We ran r2SCAN on Nb₈Zn (space group I4/mmm) and found that its bare plasma frequency ωpl is 4.93 eV, its RMS Fermi velocity is 4.13 ×10⁵ m/s, its ρλ is 8.89 ×10⁻¹⁶ Ω m², its smallest intraband plasma frequency is 3.87 eV, its ωp,max is 6.56 eV and its best-axis ρλ is 5.02 ×10⁻¹⁶ Ω m².